DFT results

The (100) surface of UAsTe [P4/nmm] (10.2 Å film) was studied in DFT (LDA), where its total magnetic moment per atom equals 0.60 μB/atom.
A (100)-oriented film of MnSiSr (about 10 Å thick (on the ordered crystal's own axes), with La for the outermost Sr) was studied in DFT-PBEsol (remark: doubtful), where its total magnetic moment per atom equals 0.34 μB/atom.
Within HSE06+D3(BJ), Cl$_2$O$_2$Os [I4/mmm] is found to have a total magnetic moment per atom of 0.15 μB/atom.
Within DFT-r2SCAN, a (10-10)-oriented film of AgCl$_6$Tl$_2$V (about 12 Å thick (on the ordered crystal's own axes), with F for the outermost Cl) is found to have a total magnetic moment per atom of 0.20 μB/atom.
Within DFT-r2SCAN, the (110) surface of HoPO4 [I41/amd] (9.8 Å film) is found to have a total magnetic moment per atom of 0.67 μB/atom.
The (001) surface of CaCoF4 [I41/a] (10.9 Å film) was studied in PBEsol+U, where its total magnetic moment per atom equals 0.50 μB/atom.
Within r2SCAN+rVV10, CrPd$_8$ [I4/mmm] (remark: not the ground state) is found to have a total magnetic moment per atom of 0.26 μB/atom.
Within HSEsol, a 2D sheet of MnTe$_2$ [P-3m1] (1 layer) is found to have a total magnetic moment per atom of 1.03 μB/atom.
Within DFT-HSE06, a (10-10)-oriented film of Cu$_4$Ge$_2$Mn$_3$ (about 12 Å thick (on the ordered crystal's own axes)) is found to have a total magnetic moment per atom of 1.32 μB/atom.
Sc3Ir2Co [P-3m1] was studied in DFT-PBEsol, where its total magnetic moment per atom equals 0.05 μB/atom.
Within rVV10, a 2D sheet of I$_3$Np [Cmcm] (2 layers) is found to have a total magnetic moment per atom of 1.00 μB/atom.
Within r2SCAN+SOC, Al$_6$FeGa$_2$ (10-10) [P-62m] (12.1 Å film) is found to have a total magnetic moment per atom of 0.14 μB/atom.
CoNi$_5$Pd$_2$ (001) [Immm] (22.5 Å film) was studied in BEEF-vdW, where its total magnetic moment per atom equals 0.70 μB/atom.
Co$_4$Ir$_3$ (11-20) [R-3m] (6.6 Å film) was studied in DFT-r2SCAN, where its total magnetic moment per atom equals 1.31 μB/atom.
Fe$_2$Ir (001) [C2/m] (17.5 Å film) was studied in DFT (LDA), where its total magnetic moment per atom equals 1.87 μB/atom.
InMnScSe$_3$ [Cmcm] was studied in DFT-PBEsol (remark: not the ground state), where its total magnetic moment per atom equals 0.78 μB/atom.
InNiO$_3$ (11-20) [R3c] (10.4 Å film) was studied in r2SCAN+rVV10, where its total magnetic moment per atom equals 0.20 μB/atom.
NiRu$_3$ (11-20) [P-6m2] (5.3 Å film) was studied in DFT-PBEsol, where its total magnetic moment per atom equals 0.20 μB/atom.
CoNi$_2$Pd (110) [P4/mmm] (9.1 Å film) was studied in vdW-DF2, where its total magnetic moment per atom equals 0.85 μB/atom.
Within SOGGA, B2 ErZn is found to have a total magnetic moment per atom of 1.20 μB/atom.
Within HSEsol, a 2D sheet of MnPt$_2$Se$_6$ [C2/m] (2 layers) is found to have a total magnetic moment per atom of 0.33 μB/atom.
Within vdW-DF2, Co$_2$Fe$_7$ [P-3m1] is found to have a total magnetic moment per atom of 2.36 μB/atom.
CoGaMn (100) [I4mm] (5.9 Å film) was studied in DFT-r2SCAN, where its total magnetic moment per atom equals 1.71 μB/atom.
Within DFT-r2SCAN, a (100)-oriented film of Au$_3$Pd$_8$ (about 8 Å thick ({510} on the underlying cubic axes), with Ni for the outermost Pd) is found to have a total magnetic moment per atom of 0.22 μB/atom.